DFT results

rhombohedral PtAu (R3̄m); GGA-PBEsol; volume per atom: 15.9 Å^3/atom
CrB-type scandium monosilicide (Cmcm); r²SCAN; volume per atom: 18.1 Å^3/atom
RbAgTl2BrCl3 (Pm); r²SCAN; mass density: 4.972 g/cc; average distance from each atom to its closest neighbor: 2.830 Å; a: 7.033 Å; lattice parameter b: 4.637 Å; unit cell dimension c: 8.626 Å; β (conventional cell): 110.6 °
monoclinic SrRu₂S₄O₂ (C2); PBEsol+DMFT; maximum long-time d-shell magnetic moment in the paramagnetic phase: 0.247 μ_B; max. d-shell μ_inst: 1.657 μ_B; m*/m_band: 1.196
rhombohedral Hf₂TaTi₃N₆ (R32); r²SCAN; DOS near EF (about ±0.4 eV): 0.354 states/eV per atom
monoclinic In₃AlSb₂As₂ (C2), under 0.5 GPa; SevenNet-l3i5 (machine-learned potential) (remark: without LO-TO splitting); maximum zone-center phonon frequency (no LO-TO splitting): 331 cm-1
rhombohedral HgCdSSe (R3m); LDA; volume per atom: 25.8 Å^3/atom
chalcopyrite copper indium sulfide (I4̄2d), -3% equibiaxial strain in (100), other strain components zero; r²SCAN; lowest ω_opt(Γ) (< 0 if imaginary): 64.34 cm-1
3R-niobium diselenide (R3m); LDA; DOS near EF (about ±0.2 eV): 0.873 states/eV per atom; mean carrier speed at the Fermi energy: 2.677 10⁵ m/s
tetragonal Rb₂ZnGeTe₄ (I4̄2m); r²SCAN (remark: without LO-TO splitting); maximum zone-center phonon frequency (no LO-TO splitting): 232 cm-1
tetragonal FeCu₃ (P4/mmm); PBEsol+DMFT; maximum long-time d-shell magnetic moment in the paramagnetic phase: 2.482 μ_B; max. d-shell μ_inst: 2.649 μ_B
Rb2HgBr3Cl (Cm); HSE06 (remark: without LO-TO splitting); maximum zone-center phonon frequency (no LO-TO splitting): 278 cm-1